According to PET-OMat-S (machine-learned potential), Mn replacing Rh in RhCaN [P4₂/mmc] (1 of 8 replaced) has a substitutional energy of 0.01 eV.

According to hybrid DFT (HSE06), Al replacing Ir in IrBa₂O₄ [I4/mmm] (1 of 5 replaced) has a substitutional energy of -6.10 eV.

At the DFT (r2SCAN) level, Pb replacing Ga in GaMoNbTi [P4mm] (1 of 8 replaced) shows a substitutional energy of 1.57 eV.

According to DFT (LDA), C replacing Ge (site 2 of 8) in Ge₂Si [P1] (1 of 16 replaced) (remark: doubtful: it includes the strain energy of another functional's geometry) has a substitutional energy of 1.85 eV.